Simulation summary

Within PBE0-D3(BJ), the gas-phase reaction AlH(CH3)F → AlF + CH4 (remark: the same calculation in ωB97M-V missed its lab check on main-group barriers) is found to have a single-step activation enthalpy at 298 K of 324.4 kJ/mol and a transition-state entropy relative to reactants at 298 K and 1 bar, one step of 8 J/(mol K). the gas-phase reaction P(NiPr2)3 → P(NHiPr)(NiPr2)2 + propene was studied in ωB97M-V//PBE0-D3(BJ) (remark: not checked against measurements), where its single-step enthalpy barrier at 298 K equals 271.1 kJ/mol, its one-step free-energy barrier, ΔG‡, at T = 298 K and p = 1 bar equals 270 kJ/mol, its one-step free-energy barrier, ΔG‡, at T = 500 K and p = 1 bar equals 269 kJ/mol and its one-step free-energy barrier, ΔG‡, at T = 700 K and p = 1 bar equals 268 kJ/mol. Within PW6B95-D3(BJ)//ωB97X-D3(BJ), the ligand redistribution SnCl4(g) + Zn(C2H5)2(g) → Sn(C2H5)Cl3(g) + Zn(C2H5)Cl(g) (remark: not checked against measurements) is found to have a 298 K activation enthalpy for the singlet channel measured from the separated-reactant asymptote of 0.6 kJ/mol. Within r2SCAN-D4//PBE0-D3(BJ), the gas-phase reaction Si(vinyl)(NMe2)3 → SiH(NMe2)3 + C2H2 (remark: not checked against measurements) is found to have a single-step enthalpy barrier at 298 K of 347.1 kJ/mol. the gas-phase reaction Al(N(CH3)2)3 → AlH(N(CH3)2)2 + CH3NCH2 was studied in ωB97M(2)//PBE0-D3(BJ) (remark: the same calculation in ωB97M-V missed its lab check on main-group barriers), where its single-step activation enthalpy at 298 K equals 185.1 kJ/mol. Within ωB97M-V//PBE0-D3(BJ), the gas-phase reaction Mn(MeCp)(CO)3 + NH3 → Mn(NH2)(CO)3 + MeCpH (remark: not checked against measurements; the saddle lies below the separated products; the barrier from the reactants' complex may be much higher) is found to have an enthalpy of activation at 298 K (one step, relative to separated reactants) of 235.2 kJ/mol, a Gibbs free energy of activation at 298 K and 1 bar (one step, relative to separated reactants) of 278 kJ/mol, a Gibbs free energy of activation at 500 K and 1 bar (one step, relative to separated reactants) of 308 kJ/mol and a Gibbs free energy of activation at 700 K and 1 bar (one step, relative to separated reactants) of 339 kJ/mol. the gas-phase reaction Al(OEt)3 + H2O → Al(OH)(OEt)2 + EtOH was studied in r2SCAN-D4//PBE0-D3(BJ) (remark: not checked against measurements; the saddle lies below the separated products; the reactants first form a complex; the barrier from the reactants' complex may be much higher), where its enthalpy of activation at 298 K (one step, relative to separated reactants) equals -77.0 kJ/mol. the gas-phase reaction ZnH(iBu) → ZnH2 + Me2C=CH2 was studied in ωB97M(2)//PBE0-D3(BJ) (remark: not checked against measurements), where its single-step enthalpy barrier at 298 K equals 169.4 kJ/mol. Within ωB97M-V//ωB97X-D3(BJ), the gas-phase reaction Hf(CH3)2Cp2 + Si(OH)(CH3)(OSiH3)2 → Hf(OSi(CH3)(OSiH3)2)(CH3)2Cp + CpH (second reactant: a molecular model of a silanol beside a methyl; surface modeled: a low-k organosilicate) (remark: not checked against measurements; part of the path wasn't followed, so the barrier may be higher) is found to have a 298 K activation enthalpy for the singlet channel measured from the separated-reactant asymptote of 55.9 kJ/mol. Within PBE0-D3(BJ)//ωB97X-D3(BJ), the ligand redistribution Si(OCH3)4(g) + BH3(g) → SiH(OCH3)3(g) + BH2OCH3(g) (remark: not checked against measurements) is found to have a 298 K activation enthalpy for the singlet channel measured from the separated-reactant asymptote of -6.5 kJ/mol. the gas-phase reaction TiCl4 + H2O → TiCl3(OH) + HCl was studied in ωB97M-V//PBE0-D3(BJ) (remark: not checked against measurements; the barrier from the reactants' complex may be much higher), where its enthalpy of activation at 298 K (one step, relative to separated reactants) equals 40.9 kJ/mol, its Gibbs free energy of activation at 298 K and 1 bar (one step, relative to separated reactants) equals 79 kJ/mol, its Gibbs free energy of activation at 500 K and 1 bar (one step, relative to separated reactants) equals 106 kJ/mol and its Gibbs free energy of activation at 700 K and 1 bar (one step, relative to separated reactants) equals 133 kJ/mol. Within ωB97M(2)//PBE0-D3(BJ), the gas-phase reaction Hf(OEt)4 + HF → HfF(OEt)3 + EtOH (remark: not checked against measurements; the reactants first form a complex; the barrier from the reactants' complex may be much higher) is found to have an enthalpy of activation at 298 K (one step, relative to separated reactants) of -41.8 kJ/mol. Within ωB97M-V//PBE0-D3(BJ), the gas-phase reaction TeMe2 + H2O → TeMe(OH) + CH4 (remark: not checked against measurements; the barrier from the reactants' complex may be much higher) is found to have an enthalpy of activation at 298 K (one step, relative to separated reactants) of 253.2 kJ/mol, a Gibbs free energy of activation at 298 K and 1 bar (one step, relative to separated reactants) of 297 kJ/mol, a Gibbs free energy of activation at 500 K and 1 bar (one step, relative to separated reactants) of 326 kJ/mol and a Gibbs free energy of activation at 700 K and 1 bar (one step, relative to separated reactants) of 354 kJ/mol. the gas-phase reaction ZnHCl → Zn + HCl was studied in ωB97M-V//PBE0-D3(BJ) (remark: not checked against measurements; the program warned about an electronic state), where its single-step enthalpy barrier at 298 K equals 292.2 kJ/mol, its one-step free-energy barrier, ΔG‡, at T = 298 K and p = 1 bar equals 286 kJ/mol, its one-step free-energy barrier, ΔG‡, at T = 500 K and p = 1 bar equals 283 kJ/mol and its one-step free-energy barrier, ΔG‡, at T = 700 K and p = 1 bar equals 280 kJ/mol. Within CCSD(T)//PBE0-D3(BJ), the gas-phase reaction SiMe3(NEtMe) → SiMe3(NHMe) + C2H4 (remark: not checked against measurements) is found to have a single-step enthalpy barrier at 298 K of 274.7 kJ/mol. Within ωB97M(2)//PBE0-D3(BJ), the gas-phase reaction YCp3 + NH3 → YCp2(NH2) + CpH (remark: not checked against measurements; the saddle lies below the separated products; the barrier from the reactants' complex may be much higher) is found to have an enthalpy of activation at 298 K (one step, relative to separated reactants) of 70.9 kJ/mol. the gas-phase reaction HfI4 + Si(OH)(NH2)3 → Hf(OSi(NH2)3)I3 + HI (second reactant: a molecular model of a silanol on nitride; surface modeled: silicon nitride) was studied in r2SCAN-D4//ωB97X-D3(BJ) (remark: not checked against measurements; another of the model's groups binds in the highest saddle, which may lie too low), where its 298 K activation enthalpy for the singlet channel measured from the separated-reactant asymptote equals -47.2 kJ/mol. the gas-phase reaction Sn(nPr)4 → SnH(nPr)3 + propene was studied in CCSD(T)//PBE0-D3(BJ) (remark: not checked against measurements), where its single-step enthalpy barrier at 298 K equals 305.7 kJ/mol. the gas-phase reaction MoO2Br2 + SiF(OSiH3)3 → MoO(OSi(OSiH3)3)Br2F (second reactant: a molecular model of a fluoride; surface modeled: silica) was studied in r2SCAN-D4//ωB97X-D3(BJ) (remark: not checked against measurements; part of the path wasn't followed, so the barrier may be higher), where its 298 K activation enthalpy for the singlet channel measured from the separated-reactant asymptote equals 72.8 kJ/mol. the reaction AlCl3(g) + SiH2Cl2(g) → Al(SiHCl2)Cl2(g) + HCl(g) was studied in CCSD(T)//ωB97X-D3(BJ) (remark: not checked against measurements), where its 298 K activation enthalpy for the singlet channel measured from the separated-reactant asymptote equals 176.6 kJ/mol. Within r2SCAN-D4//ωB97X-D3(BJ), the gas-phase reaction Si(CH3)3(OCH3) + Si(OH)2(OSiH3)2 → Si(CH3)3(OSi(OH)(OSiH3)2) + CH3OH (second reactant: a molecular model of a geminal silanol; surface modeled: silica) (remark: not checked against measurements) is found to have a 298 K activation enthalpy for the singlet channel measured from the separated-reactant asymptote of 87.8 kJ/mol. the gas-phase proton-transfer reaction TaBr5 + HI → TaBr4I + HBr was studied in ωB97M-V//ωB97X-D3(BJ) (remark: this method missed its lab check on activation energies), where its 298 K activation enthalpy for the singlet channel measured from the separated-reactant asymptote equals 26.0 kJ/mol. the gas-phase proton-transfer reaction Zn(CH3)2 + HCl → Zn(CH3)Cl + CH4 was studied in ωB97M-V//ωB97X-D3(BJ) (remark: this method missed its lab check on activation energies), where its 298 K activation enthalpy for the singlet channel measured from the separated-reactant asymptote equals 32.7 kJ/mol. Within ωB97M-V//ωB97X-D3(BJ), the gas-phase reaction MoOF4 + Si(CH3)(OSiH3)3 → Mo(OSi(OSiH3)3)(CH3)F4 (second reactant: a molecular model of a methyl; surface modeled: a low-k organosilicate) (remark: not checked against measurements) is found to have a 298 K activation enthalpy for the singlet channel measured from the separated-reactant asymptote of 202.7 kJ/mol.